Simulation summary

formula & symmetry & case & theory & max. displacement of host atoms [Å] \\
\hline
monoclinic BTO & Pm & O$_{\mathrm{i}}$[0], -1% biaxial strain in the (001) plane, 30-atom supercell & DFT (PBEsol) & 0.736 \\
orthorhombic ordered Cd$_{0.25}$Hg$_{0.75}$Te & Pmm2 & Te$_{\mathrm{i}}$[0], 32-atom host supercell & DFT (PBEsol) & 1.330 \\
monoclinic zinc metavanadate & C2 & Va$_{\mathrm{O}}$[0] (site 2 of 3), 36-atom host supercell & DFT (PBE) & 0.983 \\
trigonal Ba$_3$C & P-31m & H$_{\mathrm{i}}$[0], 24-atom host supercell & DFT (PBE) & 0.156 \\
hexagonal Ba$_3$BAsO$_3$ & P6$_3$/mmc & Cu$_{\mathrm{i}}$[0], 32-atom host supercell & DFT (PBE) & 0.948 \\
orthorhombic niobium(V) oxide & Pbam & F$_{\mathrm{i}}$[0], 28-atom host supercell & DFT (r2SCAN) & 0.504 \\
trigonal Al$_6$N$_5$P & P3m1 & Li$_{\mathrm{i}}$[0], 36-atom host supercell & DFT (PBEsol) & 0.100 \\
tetragonal FeCoNi & I4mm & C$_{\mathrm{i}}$[0], 27-atom host supercell & DFT (PBE) & 0.117 \\
double perovskite cesium silver antimony chloride & Fm-3m & Cs$_{\mathrm{i}}$[0], 30-atom host supercell & DFT (PBE) & 1.923 \\
hexagonal mercury & P6/mmm & O$_{\mathrm{i}}$[0], 27-atom host supercell & DFT (PBE) & 0.230 \\
monoclinic MgHfTa$_2$O$_8$ & C2 & Vac$_{\mathrm{O}}$[0] (site 2 of 4), 24-atom host supercell & DFT (PBE) & 0.101 \\
hexagonal indium nitride & - & Li$_{\mathrm{i}}$[0], 36-atom host supercell & DFT (PBE) & 0.133 \\